Simulation summary

(100)-oriented monoclinic Ag2BaSiS2Te2 surface [C2, No. 5], film 10.7 angstroms in thickness
functional: PBEsol
calculated bandgap: 1.3 eV

monoclinic Cu2ScYTe4 [P2/m, No. 10], lanthanum at the yttrium position, 1 out of 4
functional: HSE06
calculated largest gap near EF: 0.894 eV
calculated energy of the lowest unoccupied state relative to the highest occupied state: 0.894 eV

SrZnO2 [R-3m], (11-20) surface, 3.8 Å film
functional: LDA
remark: doubtful: it includes the strain energy of another functional's geometry
surface energy: 0.5 J/m^2

(100)-oriented tetragonal CuUBa2O6 surface [I4/m, No. 87], film 5.7 angstroms in thickness
functional: PBEsol
remark: doubtful: the result may have an error that comes from the set-up or the analysis
maximum local spin moment: 0.446 μB

trigonal Cr4Mo2V3 [P-3m1, No. 164]
functional: MACE-MPA-0 (machine-learned potential)
lowest ω_opt(Γ) (< 0 if imaginary): 143.8 cm-1

AlTi4N3 MAX phase, calcium at the titanium position (3-fold site), 12.5% Ca doping
functional: AM05
remark: doubtful
total spin moment per cell: 0.469 μB
maximum local spin moment: 0.094 μB

(100)-oriented tetragonal Sr5SSe4 surface [I4/mmm, No. 139], film 6.5 angstroms in thickness
functional: rMS-RPBEl
IP: 3.6 eV

Nb4GaSb2 [I4/mcm], (101) surface, 8.9 Å film
functional: PBEsol
density of states within about 0.2 eV of the Fermi energy: 0.689 states/eV per atom

(010)-oriented double perovskite RuNiLa2O6 surface, film 5.6 angstroms in thickness
functional: r2SCAN+rVV10
E_vac − E_CBM: 4.0 eV

tetragonal PaP2 [P4/nmm, No. 129]
functional: LDA+SOC
density of states within about 0.4 eV of the Fermi energy: 0.840 states/eV per atom

trigonal GaSc2F9 [P-3m1, No. 164]
functional: r2SCAN
remark: doubtful: two programs disagree under PBEsol
mean atomic volume: 15 Å³ per atom

tetragonal HgTl2SiSe4 [I-42m, No. 121], neutral hydrogen interstitial, 32-atom supercell, referenced to the pure elements
functional: r2SCAN
energy of formation: 1.3 eV

γ-TeO2 [P212121], P substituting for O (next to 1 Te), 12.5% P
functional: DD-RSH-CAM
remark: doubtful
calculated largest gap near EF: 2.058 eV
lab value: undoped TeO2 (amorphous): optical gap 3.44 eV

tetragonal AlZn2Rh4Hf [P4/mmm, No. 123], germanium at the aluminum position, 1 out of 4
functional: HSE06
substitution energy: 0.8 eV

cubic ZnNiAs [F-43m, No. 216], aluminum at the zinc position, 1 out of 8
functional: r2SCAN+rVV10
substitution energy: -0.8 eV

rhombohedral In2ScRbCl6 [R3, No. 146]
functional: HSE06
calculated largest gap near EF: 4.274 eV
calculated energy of the lowest unoccupied state relative to the highest occupied state: 4.274 eV

(010)-oriented orthorhombic Zn2HgTe3 surface [Imm2, No. 44], film 13.2 angstroms in thickness
functional: HISS+SOC
E_vac − E_CBM: 3.6 eV

Ru2Ni3Al5 [Cmmm], (100) surface, 8.1 Å film
functional: r2SCAN+rVV10
remark: doubtful: it includes the strain energy of another functional's geometry
surface energy: 2.4 J/m^2

LuIrSn [P-62m], (10-10) surface, 6.4 Å film
functional: HSE06
calculated bandgap: 0.0 eV

(100)-oriented tetragonal Ga3NiSr surface [I4mm, No. 107], film 8.5 angstroms in thickness
functional: r2SCAN+rVV10
work function φ: 3.8 eV

rhombohedral Ni2PdSi4 [R-3m, No. 166]
functional: PBEsol
elastic stiffness constant C33: 355.9 GPa
elastic stiffness constant C44: 77.23 GPa
ν (Hill average): 0.330
longitudinal sound speed in the polycrystalline material: 6.633 km/s
isotropic aggregate VS: 3.343 km/s
θD from the mean sound velocity: 469.1 K

tetragonal NiPt2Y3 [P4/mmm, No. 123], copper at the nickel position, 11.1% Cu doping
functional: HISS
remark: doubtful: the k-mesh, or the interpolation on it, may be too coarse
density of states within about 0.4 eV of the Fermi energy: 0.410 states/eV per atom

MgCdZn2Te4 [P3m1], (11-20) surface, 4.4 Å film
functional: PBEsol
IP: 5.7 eV

monoclinic Al2Ga3P3Sb2 [Cm, No. 8]
functional: PBEsol
mean atomic volume: 24 Å³ per atom

trigonal AlPSiS [P3m1, No. 156]
functional: LDA
lowest ω_opt(Γ) (< 0 if imaginary): 90.53 cm-1

orthorhombic Co4AsSb3 [Pmm2, No. 25], neutral antimony vacancy (site 3 of 3), 32-atom supercell, referenced to the pure elements
functional: r2SCAN
remark: doubtful: it includes the strain energy of another functional's geometry
energy of formation: 2.8 eV

(001)-oriented monoclinic MgBa2O3 surface [C2/c, No. 15], film 12.5 angstroms in thickness
functional: r2SCAN+D3(BJ)
E_vac − E_CBM: 1.1 eV

CaCrF6 [R-3]
functional: HSE06
remark: doubtful
calculated largest gap near EF: 3.221 eV

tetragonal GaTaSc [P4/nmm, No. 129]
functional: r2SCAN
density of states within about 0.4 eV of the Fermi energy: 0.555 states/eV per atom

monoclinic Zn4Hg8Se6Te3S3 [Cm, No. 8]
functional: Stillinger-Weber (force field)
isotropic aggregate VS: 1.684 km/s
θD from the mean sound velocity: 188.4 K

trigonal Mo6Nb2Ti [P-31m, No. 162]
functional: SevenNet-0 (machine-learned potential)
mean atomic volume: 16 Å³ per atom

hexagonal InRuMg2 [P6_3/mmc, No. 194]
functional: rev-vdW-DF2
density of states within about 0.2 eV of the Fermi energy: 0.540 states/eV per atom